First-principles data

[r²SCAN] B33 HfPt [Cmcm]: net magnetization = 0.0 μB per atom